polar-oriented Al0.25Ga0.75N with Si3N4 overlayers, N atom (bonded to 3 Si at 1.71 to 1.80 Å; 0.0 Å from the defect's centre; 3.2 Å into the amorphous Si3N4 from the interface at the metal face (0001) of Al0.25Ga0.75N) at an N dangling bond (backed by two Si) (charge -1; 3.2 Å into the amorphous Si3N4 from the interface at the metal face (0001) of Al0.25Ga0.75N) in a stack
functional: r2SCAN ΔSCF on HSE06 geometries
remark: atoms' shifts narrowly missed their lab check; one small model of the interface; the defect has rebonded away from its first site
N 1s core-level shift (CLS) referenced to the same atom in the defect-free cell: -1.03 eV

intact O2 molecule in the interstitial space of amorphous In–Ga–Zn oxide (In/Ga/Zn = 3/1/1), mean over sites next to voids
functional: DFT (r2SCAN)
remark: a learned potential made the glass; not checked against measurements, and a related check on crystals missed
Ec − ε(0/-2): 0.06 eV
Ec − ε(0/-1): 0.15 eV
Ec − ε(-1/-2): -0.03 eV

OH-terminated amorphous Ta2O5 (4.7 OH nm⁻²), reaction [C6H5N]H* + Hf(NMe2)4 → [C6H5N]Hf(NMe2)3* + HNMe2 (Hf(NMe2)4 = tetrakis(dimethylamido)hafnium) at a full inhibitor layer of aniline (bound by aniline + OH* → C6H6N* + H2O; 3.9 per nm²), less one molecule per cell,, 1.27 nm² surface unit cell
functional: HSE06-D3(BJ)//r2SCAN+rVV10
remark: not checked against measurements; from a constrained structure, not a true saddle; one patch of a glass that a learned potential made; the slab has a lower form; the true top may be higher
ETS − E(separated reactants): -0.26 eV
energy barrier with respect to the adsorbed state: 0.56 eV

methylated a-SiO2 (SiOCH model) with 2.8 Si-CH3 and 1.4 OH per nm², reaction O-H* + HfCp(OMe)3 → O-Hf(C5H5)(OMe)2* + MeOH (HfCp(OMe)3 = (cyclopentadienyl)trimethoxohafnium), 1.45 nm² supercell, gas pressure 10 Pa
functional: transition-state theory on HSE06-D3(BJ)//r2SCAN+rVV10
remark: r2SCAN+rVV10 missed its lab check on sticking probabilities; one patch of a glass that a learned potential made; the slab may have a lower form
log10(r_net / s⁻¹) per site at 150 °C, competing reactions neglected: 4.1
log10(r_net / s⁻¹) per site at 250 °C, competing reactions neglected: 3.4
log10(r_net / s⁻¹) per site at 350 °C, competing reactions neglected: 2.2
log10(r_net / s⁻¹) per site at 450 °C, competing reactions neglected: 1.3

nitrogen loss from adsorbed HCN (HCN* → CH* + N*) on the Si/Ti-terminated C54-TiSi2(131) slab with bulk axes a < b < c
functional: r2SCAN+rVV10//rev-vdW-DF2
remark: not checked against measurements; the surface itself rearranges
reaction energy with each species adsorbed separately: -1.36 eV

4H-SiC, B-F pair (B_C–F_C), 4H, q = +2, sites: C (4 Si at 1.89 Å) and C (4 Si at 1.88–1.90 Å)
functional: DFT (r2SCAN)
Bader charge on a single Si atom at 3.4 Å from the defect centre: 2.55 e
Bader charge on a single C atom at 3.8 Å from the defect centre: -2.73 e
average Bader charge of 2 C atoms 4.0 Å from the defect center: -2.72 e
average Bader charge of 2 C atoms 4.3 Å from the defect center: -2.73 e

H2(ads) on Ru(10-15) with an initial EtCp coverage of 2.4 per nm², 1.69 nm² surface supercell
functional: r2SCAN+rVV10//rev-vdW-DF2
remark: the same calculation in rev-vdW-DF2 missed its lab check on clean surfaces; it may split as it lands; the clean surface's cell may differ in width
ΔΔE_ads vs. clean surface (positive = weaker binding): 0.38 eV

Ta (Im-3m, #229), freestanding (110) thin film (t = 1.17 nm), 5-atomic-layer slab, ordered O adsorption on the top side at a coverage of 6.5 × 10¹⁴ atoms/cm²
functional: DFT (r2SCAN)
remark: this method missed its lab check on elements' work functions
work function Φ averaged over both faces: 4.77 eV

dissociation of adsorbed Ta(NH3)F3 to adsorbed TaF3 and NH3 on N-terminated ε-TaN(10-11)
functional: rev-vdW-DF2
remark: this method missed its lab check
ETS − EIS, with the adsorbed reactant as initial state: 0.37 eV

clean Si-Co-Si trilayer-terminated CoSi2(111), surface Co atom (bonded to H and 7 Si; 0.6 Å below the adsorbate-free surface's top heavy atom) beside reacted H2Se (split into HSe (on Co and Si) and H (on Co)), coverage = 0.91/nm2
functional: r2SCAN ΔSCF on r2SCAN+rVV10 geometries
remark: its lab check passed, but had no case like this; other products may be lower
EB(Co 2p3/2) − EB(substrate Co 2p3/2): 0.02 eV
initial-state component of the Co 2p3/2 binding energy shift with respect to the substrate line: 0.10 eV
final-state (screening) contribution to the Co 2p3/2 binding energy shift from the substrate line: -0.08 eV

the gas-phase reaction AlCl2(OtBu) → AlCl(OtBu) + Cl
functional: ωB97M(2)//PBE0-D3(BJ)
remark: not checked against measurements
bond dissociation enthalpy, ΔH_298: 486.2 kJ/mol

bare amorphous InGaZnO4, surface O atom (bonded to 3 Ga; 2.8 Å below the surface's top heavy atom)
functional: r2SCAN ΔSCF on r2SCAN+rVV10 geometries
remark: its lab check passed, but had no case like this; one small patch, and a learned potential made the glass
O 1s core-electron binding energy (CEBE) relative to vacuum after calibration to a single measured line: 535.98 eV
EB(O 1s) − EB(substrate O 1s): -0.05 eV
initial-state component of the O 1s binding energy shift with respect to the substrate line: -0.31 eV
final-state (screening) contribution to the O 1s binding energy shift from the substrate line: 0.26 eV